HfCoNi (Imma), 1 + 1 superlattice by PET-OMat-S (machine-learned potential) -> θD from the mean sound velocity 344.4 K
Ni₂MnFe (No. 187), superlattice with 2/2 periodicity by SevenNet-l3i5 (machine-learned potential) -> volume per atom 10.8 Å³/atom